Computed values

diamond cubic Si, Pt_Si-O_i complex, charge +1, Cs symmetry, atom: the defect's O, with 2 Si as neighbours by r2SCAN => bond angle Si-O-Si 171 degrees
β-N4Si3, Ge_Si-O_N complex, charge -1, Cs symmetry, atom: the defect's O, with 2 Si as neighbours by r2SCAN => bond angle Si-O-Si 132 degrees
4H-CSi, Ge_Si-O_C complex, 4H polytype, charge 0, C1 symmetry, atom: the defect's O, with 2 Si as neighbours by r2SCAN => bond angle Si-O-Si 141 degrees
N2OSi2 (space group #36), O_N-H_i complex, charge 0, C1 symmetry, atom: the defect's O, with 2 Si as neighbours by r2SCAN => bond angle Si-O-Si 129 degrees